Calculated properties

| crystal | space group | system | method | remark | result |
|---|---|---|---|---|---|
| hafnium zirconium vanadium selenide HfZrV2Se8 | P2/m, #10 | - | v2-sregTM | - | DOS within ~0.4 eV of E_F 0.451 states/eV per atom; spin polarisation of the electronic states near the Fermi level 68.71 %; maximum atom-resolved spin moment 1.315 μB |
| intermetallic MnNi5Ga6 | Immm, #71 | (001) plane strained biaxially by +2% | GGA-PBEsol | not the ground state | DOS within ~0.4 eV of E_F 0.571 states/eV per atom; spin polarisation of the electronic states near the Fermi level -6.38 %; maximum atom-resolved spin moment 2.136 μB; energy relative to the unstrained structure 6.467 meV per atom; direction-averaged in-plane stress σ_ip (positive for tension) 4.128 GPa |
| intermetallic MgZr2Pt9 | P4/mmm, #123 | - | r2SCAN+D3(BJ)+SOC | - | DOS within ~0.4 eV of E_F 0.518 states/eV per atom |
| intermetallic Ti3MoRu2 | P-3m1, #164 | - | r²SCAN | - | DOS within ~0.4 eV of E_F 0.756 states/eV per atom |
| tin platinum telluride SnPt3Te8 | P-3m1, #164 | (0001) plane strained biaxially by -1% | r2SCAN+D3(BJ) | - | DOS within ~0.4 eV of E_F 0.363 states/eV per atom; energy relative to the unstrained structure 2.416 meV per atom; direction-averaged in-plane stress σ_ip (positive for tension) -1.505 GPa |
| tantalum iridium ruthenium germanide Ta2Ir5RuGe4 | I4/mmm, #139 | - | TM | - | DOS within ~0.4 eV of E_F 0.434 states/eV per atom |
| Rb2CrCl2Br2 | I4/mmm | spins alternating (001) planes | MVS | - | DOS within ~0.4 eV of E_F 0.142 states/eV per atom; maximum atom-resolved spin moment 3.830 μB |
| Ca4Ni4Si3Ge | R3 | +3% biaxial strain in the (0001) plane | HISS | - | DOS within ~0.4 eV of E_F 0.233 states/eV per atom; energy relative to the unstrained structure 14.14 meV per atom; direction-averaged in-plane stress σ_ip (positive for tension) 3.757 GPa |